DFT results

bare AlAs(110), neutral Si atom on As's site, A = 1.36 nm² per surface cell by RPBE//r²SCAN+rVV10 (remark: r2SCAN+rVV10 missed its lab check) -> segregation energy from the sixth atomic layer to the top atomic layer, negative if favourable -0.18 eV, E_seg (layer 6 → layer 3), negative if favorable 0.09 eV, segregation energy to the 4th atomic layer from the 6th (negative = energetically favored) -0.02 eV
bare InN(101̄0), neutral S atom on N's site, A = 1.61 nm² per surface cell by rev-vdW-DF2//r²SCAN+rVV10 (remark: r2SCAN+rVV10 missed its lab check; may include the trapping of the dopant's carrier) -> segregation energy from the sixth atomic layer to the top atomic layer, negative if favourable -1.49 eV, total-energy difference E_2nd layer − E_6th layer 0.13 eV, E_seg (layer 6 → layer 3), negative if favorable -0.45 eV, segregation energy to the 4th atomic layer from the 6th (negative = energetically favored) 0.01 eV
clean GaSb(110), neutral Bi atom on Sb's site, 1.58 nm² cell by rev-vdW-DF2//r²SCAN+rVV10 (remark: r2SCAN+rVV10 missed its lab check) -> segregation energy from the sixth atomic layer to the top atomic layer, negative if favourable -0.29 eV, total-energy difference E_2nd layer − E_6th layer -0.04 eV, E_seg (layer 6 → layer 3), negative if favorable -0.04 eV, segregation energy to the 4th atomic layer from the 6th (negative = energetically favored) -0.01 eV